According to r2SCAN, Bi2HgNpO8 in Cmmm, #65 has a reflectivity (450 nm) of 25 %, a reflectivity (550 nm) of 22 %, a reflectivity (633 nm) of 17 % and a reflectivity (650 nm) of 19 %.